DFT results

crystal	space group	functional	result
La6PdAg5	No. 65	r²SCAN	imaginary part of the interband dielectric function at 3 eV 7.4; imaginary part of the interband dielectric function at 5 eV 5.4
Ba3NF3	No. 11	r²SCAN	⟨V_Bader⟩(Ba) 26.7 Å³; ⟨V_Bader⟩(N) 21.6 Å³; ⟨V_Bader⟩(F) 17.3 Å³